According to r²SCAN+rVV10, the (11-20) facet of Cs4CaF6 [R-3c] has a surface formation energy of 0.3 J/m².
According to the RPA on parting layers (on PBEsol's orbitals, with r²SCAN+rVV10's spacing and relaxation), Li2SnI6 [P-31m] has a RPA interlayer binding energy of 10.6 meV/Å².
According to r²SCAN+rVV10, a neutral missing Ag atom in Ag2HgSnTe2Se2 [C2] has a ΔM_tot per vacancy of 0.00 μ_B.
According to a fit to the RPA's screening (on r²SCAN's bands), CuTaO3 [R-3c] has an inverse screening length μ of 1.42 Å⁻¹.